Simulation summary

[r2SCAN] ZrRhP (Pnma): magnetic moment = 0.00 μB per atom
[r2SCANh] Zn16Hf7TiO32 (C2/m, no. 12): magnetic moment = 0.00 μB per atom
[r2SCAN+rVV10] (010)-oriented Al5As3S3 surface (Cm, no. 8), atoms: as cut: E_vac − E_VBM (semilocal DFT) = 5.16 eV, electron affinity (semilocal DFT) = 3.16 eV
[r2SCAN] NiCo3Sb3S5 (R3, no. 146): cell volume per atom = 16.4 Å³/atom